## gaseous Fe(CO)3(thf), name: tricarbonyl(tetrahydrofuran)iron
B2GP-PLYP-D3(BJ)//ωB97X-D3(BJ) results
remark: not checked against measurements; spin-contaminated
vertical ionization energy: 6.61 eV
vertical first electron affinity: -0.16 eV
adiabatic EA: 0.43 eV
vertical detachment energy of the anion: 0.87 eV

## gaseous PH2(NiPr2), name: (diisopropylamino)phosphine
CCSD(T)//ωB97X-D3(BJ) results
remark: not checked against measurements
vertical ionization energy: 8.19 eV

## gaseous Hf(GeH3)(NMe2)3, name: tris(dimethylamido)(germyl)hafnium
r2SCAN-D4//ωB97X-D3(BJ) results
remark: not checked against measurements
vertical ionization energy: 7.37 eV
adiabatic ionization energy: 7.24 eV

## gaseous TeCl(NiPr2), name: chloro(diisopropylamido)tellurium
CCSD(T)//ωB97X-D3(BJ) results
remark: not checked against measurements
vertical ionization energy: 8.04 eV
adiabatic EA: 1.46 eV
vertical detachment energy of the anion: 3.08 eV

## gaseous Sb(tBu)Cl2, name: (tert-butyl)dichloroantimony
CCSD(T)//ωB97X-D3(BJ) results
remark: not checked against measurements
vertical ionization energy: 9.08 eV
adiabatic ionization energy: 8.58 eV
adiabatic EA: 1.42 eV
vertical detachment energy of the anion: 2.95 eV

## gaseous NbF5(NMe3), name: pentafluoro(trimethylamine)niobium
r2SCAN-D4//ωB97X-D3(BJ) results
remark: not checked against measurements
vertical ionization energy: 10.68 eV
adiabatic IE to a weakly bound cationic complex of fragments: 8.42 eV
vertical first electron affinity: 0.54 eV
adiabatic EA: 1.07 eV
vertical detachment energy of the anion: 1.58 eV

## gaseous Zr(SiH3)(NMe2)3, name: tris(dimethylamido)(silyl)zirconium
r2SCAN-D4//ωB97X-D3(BJ) results
remark: not checked against measurements
vertical ionization energy: 7.22 eV
adiabatic ionization energy: 6.93 eV
adiabatic EA: 0.16 eV
vertical detachment energy of the anion: 0.62 eV

## gaseous La(OEt)3, name: triethoxolanthanum
r2SCAN-D4//ωB97X-D3(BJ) results
remark: not checked against measurements
vertical ionization energy: 7.95 eV
adiabatic ionization energy: 7.79 eV
vertical first electron affinity: 0.43 eV
adiabatic EA: 0.51 eV
vertical detachment energy of the anion: 0.61 eV

## gaseous RuOBr4, name: tetrabromooxoruthenium
B2GP-PLYP-D3(BJ)//ωB97X-D3(BJ) results
remark: not checked against measurements; this method's vertical and adiabatic electronic energies are in an impossible order, so at least one is poor
vertical ionization energy: 9.41 eV
adiabatic ionization energy (rearranged cation): 9.79 eV

## gaseous SbMe2(OSiMe3), name: dimethyl(trimethylsiloxo)antimony
PBE0-D3(BJ)//ωB97X-D3(BJ) results
remark: not checked against measurements
vertical ionization energy: 8.31 eV
adiabatic ionization energy: 7.87 eV

## gaseous Mo(vtms)(CO)4, name: tetracarbonyl(vinyltrimethylsilane)molybdenum
PBE0-D3(BJ)//ωB97X-D3(BJ) results
remark: not checked against measurements; a structure keeps a stray imaginary mode
vertical ionization energy: 7.63 eV
adiabatic ionization energy: 7.37 eV
vertical first electron affinity: 0.70 eV
adiabatic EA: 1.63 eV

## gaseous La(SiMe3)Cl2, name: dichloro(trimethylsilyl)lanthanum
CCSD(T)//ωB97X-D3(BJ) results
remark: not checked against measurements
vertical ionization energy: 7.72 eV
adiabatic ionization energy: 6.96 eV
vertical first electron affinity: 0.81 eV
adiabatic electron affinity including structural rearrangement of the anion: 1.31 eV
anion VDE (rearranged anion structure): 1.56 eV